Computed values

Formula	Case	Theory	Shortest F-Ru distance from the solute [Å]	Bader charge of the F solute [e]	Voronoi volume of the F solute [Å³]
hcp-Ru STGB (11-24)[1-100] with F solute	energetically preferred site, 0.65 nm² of boundary area per solute atom	DFT (r2SCAN)	2.09	-0.72	13.9